Simulation summary

GGA-PBEsol run on Au4CaMg2 in I4/mmm, tetragonal finished: resistivity at 300 K = 10.0 μΩ cm